Simulation summary

formula; symmetry; case; theory; computed lowest direct bandgap [eV]
BaHOI; P63mc, #186; at 1.5 GPa; DFT (PBEsol); 3.974